Simulation summary

With RPBE, we obtain for argon segregated at the Cu(111)∥Ru(0001) coincidence interface (solute coverage 1 atom per 0.72 nm², 13:12 coincidence cell, 16.1° rotation, Ru strained -2.7% and -2.7%) (remark: the same calculation in r2SCAN missed its lab check; an idealized interface, with no sites tried inside the Ru; the conductor would break within itself first) a Rice-Wang change in the work of separation per solute atom (negative if embrittling) (solute on the Ru fracture surface) of -5.29 eV.

Calculations on H segregated to the coincidence interface between Cu(111) and Al-terminated wurtzite AlN(0001) (A = 0.72 nm² per solute, coincidence lattice of 13:9 surface meshes, azimuthal rotation 13.9°, AlN strained by -2.2% and -2.2%) with r²SCAN (remark: this method missed its lab check; an idealized interface, with no sites tried inside the AlN; the conductor would break within itself first; includes a transfer of charge that parted faces wouldn't have) yield a Rice-Wang change in the work of separation per solute atom (negative if embrittling) (solute on the AlN fracture surface) of -1.19 eV and a change in the work of separation per area (solute on the AlN fracture surface) of -0.26 J/m².

With RPBE, we obtain for Pd dopant at the coincident-lattice interphase boundary between Ru(0001) and body-centred cubic Ta(110) (solute coverage 1 atom per 0.76 nm², 6:5 coincidence cell, 19.5° rotation, Ta strained 0.2% and -1.8%) (remark: the same calculation in r2SCAN missed its lab check; an idealized interface, with no sites tried inside the Ta; the conductor would break within itself first) a Rice-Wang change in the work of separation per solute atom (negative if embrittling) (solute on the Ru fracture surface) of -0.42 eV.

With RPBE, we obtain for Mo substitution for Si at the (101) TB in MnP-type NiSi (one segregated atom for every 1.01 nm² of boundary) (remark: not checked against measurements; the fracture surfaces are metastable; may depend strongly on the coverage) a Rice-Wang change in the work of separation per solute atom (negative if embrittling) (solute at its most stable site on either fracture surface) of 0.01 eV.